Simulation summary

r2SCAN gives the yttrium nickel germanide Y4NiGe8 (Pmm2, No. 25) a mean interband ε″ (800–2500 nm) of 32.
r2SCAN+U+rVV10 shifted to the HSE06 gap predicts that the cesium thallium manganese chloride Cs2Tl2MnCl6 (C2/m, No. 12) has a direct absorption onset at α = 1 μm⁻¹ of 4.45 eV, a computed absorption onset relative to the band gap of 0.28 eV, a direct absorption onset at α = 10 μm⁻¹ of 5.16 eV, a direct absorption coefficient at 589 nm of 0.00 per μm and an ideal solar cell efficiency for a 0.5 μm thick absorber with direct absorption only of 0.0 %.
r2SCAN+rVV10 predicts that I1 N4 (Pna2_1, No. 33) has an E_f of -0.01 eV per atom.
r2SCAN gives the barium iron nitride BaFeN3 (C2/m, No. 12) an average QTAIM atomic volume of Ba of 27.4 Å3, an average QTAIM atomic volume of Fe of 16.3 Å3 and an average QTAIM atomic volume of N of 16.6 Å3.